Simulation summary

When Hf(CH3O)(MeCp)2(CH2) adsorbed on Hf/N-terminated HfN(100) is calculated with rev-vdW-DF2, the shortest bond from adsorbate C to surface Hf is 2.38 Å, the shortest bond from adsorbate O to surface Hf is 2.25 Å, the longest Hf-C bond length within the adsorbate is 2.63 Å, the longest C-C bond length within the adsorbate is 1.49 Å, the Hf-O bond length within the adsorbate is 2.16 Å and the C-O bond length within the adsorbate is 1.43 Å.